{"formula": "monoclinic LiS3Y2", "sg": "No. 12", "xc": "r²SCAN", "bulk modulus [GPa]": 70}
{"formula": "cubic Se2Yb", "sg": "No. 205", "xc": "r²SCAN", "bulk modulus [GPa]": 49}
{"formula": "tetragonal AlFS", "sg": "No. 119", "xc": "r²SCAN", "bulk modulus [GPa]": 104}
{"formula": "cubic CuO4Ru2", "sg": "No. 227", "xc": "r²SCAN", "bulk modulus [GPa]": 188}
{"formula": "hexagonal Au2Ta", "sg": "No. 191", "xc": "r²SCAN+rVV10", "bulk modulus [GPa]": 218}
{"formula": "cubic CuLiTe", "sg": "No. 216", "xc": "r²SCAN", "bulk modulus [GPa]": 58}
{"formula": "NbSi2P4", "sg": "R3m", "xc": "r²SCAN+D4", "bulk modulus [GPa]": 51}
{"formula": "tetragonal Al3Mn4Si5", "sg": "No. 99", "xc": "r²SCAN", "bulk modulus [GPa]": 185}
{"formula": "orthorhombic CoOsRe3", "sg": "No. 63", "xc": "r²SCAN", "bulk modulus [GPa]": 352}
{"formula": "Ga7GeAs3S4", "sg": "R3m", "xc": "r²SCAN+rVV10", "bulk modulus [GPa]": 64}
{"formula": "L12-ordered CoPt3", "xc": "r²SCAN", "bulk modulus [GPa]": 243}
{"formula": "orthorhombic As3Cd2Ga3S3Zn", "sg": "No. 25", "xc": "r²SCAN", "bulk modulus [GPa]": 68}